Calculated properties

[optB88-vdW] Sr2P (space group Fd-3m) (remark: doubtful: it includes the strain energy of another functional's geometry): E_form = -0.97 eV atom⁻¹
[AM05] GaAuZr (space group P63mc) (remark: doubtful: it includes the strain energy of another functional's geometry): E_form = -0.65 eV atom⁻¹